compound & symmetry & case & functional & remark & result \\
\hline
dissociation step *cyclo[C(CH$_{2}$CH$_{3}$)(SiI$_{3}$)CHCHCHCH] → *EtC5H4 + *SiI$_{3}$ on Ni$_{2}$Si(100) (δ phase, Ni-terminated, axes b < a < c) & - & - & r2SCAN+rVV10//rev-vdW-DF2 & the same calculation in rev-vdW-DF2 missed its lab check; the path may rise further; only an estimate, as no saddle converged; further bonds break past the saddle & activation barrier from the adsorbed reactant 0.32 eV; energy of the transition state relative to the gas-phase reactant -2.01 eV \\
hexagonal VSi$_{2}$ & No. 180 & vacancy-mediated Si self-diffusion jump, hop length 2.56 Å, hop vector (0.33, 0.65, 0) in units of the lattice vectors a, b, c & RPBE & not checked against measurements & energy barrier 0.50 eV \\
adsorbate-free AlN(10$\bar{1}$0) & - & reaction GaH(g) → GaH* (adsorption of a growth species), 1.23 nm² slab cell & RPBE//r2SCAN+rVV10 & not checked against measurements & adsorption energy (negative if bound) -1.79 eV \\
NiAl & Pm-3m & interstitial B, most stable site, B next to 2 Ni and 4 Al, B taken from B2H6 with release of H2 & RPBE on rescaled r2SCAN geometries & not checked against measurements & solution energy (without zero-point energy) 2.75 eV; solution energy (with zero-point energy from r2SCAN) 2.45 eV \\
gaseous AlMe2(OSiH3) & - & name: dimethyl(siloxo)aluminium & ωB97M-V//ωB97X-D3(BJ) & not checked against measurements & vertical ionization energy 9.93 eV; adiabatic ionization energy 9.19 eV; adiabatic electron affinity 0.00 eV; anion vertical detachment energy 0.88 eV \\
sapphire (Al$_{2}$O$_{3}$) & - & Au at an interstitial site, net magnetization 0 μB (q = +1), 1 μB (q = 0), metastable geometry for q = +1 & DFT (r2SCAN) & one charge is never the lowest (negative U); such energies were too low in their lab check & vertical emission energy if radiative (electron capture at charge +1) 1.13 eV; vertical photoionization energy (electron release from charge 0) 3.84 eV; vertical emission energy if radiative (hole capture at charge 0) 3.31 eV; vertical photoionization energy (hole release from charge +1) 6.02 eV \\
the gas-phase abstraction In(CH3)3 + H → In(CH2)(CH3)2 + H2 & - & - & transition-state theory with Eckart tunneling on ωB97M-V//ωB97X-D3(BJ) & - & log10 of the rate constant in cm³ molecule⁻¹ s⁻¹ (100 °C, high-pressure limit) -15.0; log10 of the rate constant in cm³ molecule⁻¹ s⁻¹ (200 °C, high-pressure limit) -14.1; log10 of the rate constant in cm³ molecule⁻¹ s⁻¹ (300 °C, high-pressure limit) -13.4; log10 of the rate constant in cm³ molecule⁻¹ s⁻¹ (400 °C, high-pressure limit) -12.9 \\
amorphous In-Ga-Zn-O (In:Ga:Zn = 5:1:3) & - & O atom (bonded to 2 In, 1 Ga and 1 Zn at 1.93 to 2.37 Å), defect-free, melt-quenched sample 4 & DFT (r2SCAN) & such values missed their lab check; a learned potential made the glass & quadrupole coupling C_Q of ¹⁷O -2.06 MHz; field-gradient asymmetry η 0.23 \\